Calculated properties

Task: estimate the MS2 result for a neutral N vacancy in a sheet of BN (32-atom cell).
Answer: calculated largest gap near EF 2.912 eV and calculated energy gap between occupied and unoccupied states 0.692 eV

Q: What does rSCAN give for a P-for-Si substitution in wurtzite silicon carbide ((0001)-oriented, in-plane biaxial strain of -0.75%, 1 of 18 sites doped)?
A: The calculated largest gap near EF is 2.555 eV and the calculated energy gap between occupied and unoccupied states is 0.000 eV.
Measurements on undoped SiC (2H, P63mc) find a band gap of 3.2 eV.

Q: What does DFT-LDA give for an Y-for-Zr substitution in tetragonal ordered Hf0.5Zr0.5O2 (I-4m2) (Y doping level: 11.1%) (remark: doubtful: the cells may be in different spin or electronic states, so their differences needn't come from the stated change)?
A: The calculated largest gap near EF is 3.958 eV.

Q: What does PBE0 give for a Se-for-P substitution (next to 1 Al and 3 In) in trigonal InAl2P2As (P3m1) (sublattice concentration 1/8)?
A: The calculated largest gap near EF is 1.847 eV and the calculated energy gap between occupied and unoccupied states is 0.000 eV.

Q: What does GGA-PBE give for neutral Sb on the Se site (site 5 of 7) in trigonal GeBi3SbSe7 (P3m1) (36-atom host supercell)?
A: The calculated largest gap near EF is 0.288 eV and the calculated energy gap between occupied and unoccupied states is 0.000 eV.

Q: What does GGA-PBEsol give for neutral He in an interstitial position in rhombohedral Li2ZrTeO6 (R3) (40-atom host supercell)?
A: The calculated largest gap near EF is 3.007 eV and the calculated energy gap between occupied and unoccupied states is 3.007 eV.
Experimentally, undoped Li2ZrTeO6 (R3) has a band gap of 4.06 eV.

Task: estimate the GGA-PBE result for Bi substituting for As (site 4 of 4) in GaAlAs2 (Cm) (under -0.8% of biaxial strain in the (100) plane ({0001} on the underlying hexagonal axes), 1 in 16).
Answer: calculated largest gap near EF 0.544 eV and calculated energy gap between occupied and unoccupied states 0.544 eV

Task: estimate the revPBE+D3(BJ) result for willemite-II silicon nitride (I-43d).
Answer: calculated largest gap near EF 4.101 eV and calculated energy gap between occupied and unoccupied states 4.101 eV
As measured, Si3N4 (amorphous) has a band gap of 5.0 eV (approximate value).

Task: estimate the HSE result for half-Heusler YNiBi (F-43m).
Answer: calculated largest gap near EF 0.327 eV and calculated energy gap between occupied and unoccupied states 0.327 eV

Task: estimate the GGA-PBEsol result for rhombohedral ordered Mg0.6Zn0.4O (R-3m).
Answer: calculated largest gap near EF 2.813 eV and calculated energy gap between occupied and unoccupied states 2.813 eV

Task: estimate the HSE06@PBE result for a C-for-Ge substitution (next to 2 Si and 2 Sn) in tetragonal SnSi2Ge3 (I-4m2) ((001)-oriented, in-plane biaxial strain of +1%, 1 of 15 sites doped).
Answer: calculated largest gap near EF 0.475 eV and calculated energy gap between occupied and unoccupied states 0.475 eV

Q: What does GGA-PBEsol give for wurtzite CdS (P63mc)?
A: The calculated largest gap near EF is 1.081 eV and the calculated energy gap between occupied and unoccupied states is 1.081 eV.
Measurements on it find a band gap of 2.41 eV (wurtzite, 300 K).

Task: estimate the HSE result for a Sb-for-Te substitution (site 2 of 2) in orthorhombic Mg2Hg2SeTe3 (Pmm2) (Sb doping level: 8.33%).
Answer: calculated largest gap near EF 0.618 eV

Task: estimate the r²SCAN result for rhombohedral ordered Mg0.5Hg0.5S (R3m).
Answer: calculated largest gap near EF 1.065 eV and calculated energy gap between occupied and unoccupied states 1.065 eV

Task: estimate the HSE06+D3(BJ) result for B substituting for Si in ZnSnSi2O7 (C2) (1 in 6).
Answer: calculated largest gap near EF 2.778 eV, calculated energy gap between occupied and unoccupied states 1.878 eV, total spin moment ms of the cell 1 μ_B and maximum site-projected spin moment 0.363 μ_B

Q: What does HSE03 give for a neutral Al-on-In antisite in Sc2InAlN4 (Pmm2) (32-atom cell)?
A: The calculated largest gap near EF is 2.133 eV and the calculated energy gap between occupied and unoccupied states is 2.133 eV.